Calculated properties

At the r2SCAN level, orthorhombic Na3B5O9·H2O in Pca21, #29 shows an electron occupation of the 1s subshell per hydrogen atom of 0.4, an occupied H 1s band center relative to the valence band maximum of -7.18 eV, an electron occupation of the 2p subshell per boron atom of 1.1, an occupied B 2p band center relative to the valence band maximum of -5.48 eV, an electron occupation of the 2p subshell per oxygen atom of 5.0 and an occupied O 2p band center relative to the valence band maximum of -3.31 eV. At the r²SCAN+rVV10 level, monoclinic CH6N8O5 in P21/m, #11 shows an electron occupation of the 2p subshell per carbon atom of 1.7, an occupied C 2p band center relative to the valence band maximum of -5.88 eV, an electron occupation of the 1s subshell per hydrogen atom of 0.4, an occupied H 1s band center relative to the valence band maximum of -6.79 eV, an electron occupation of the 2p subshell per oxygen atom of 4.5 and an occupied O 2p band center relative to the valence band maximum of -2.69 eV.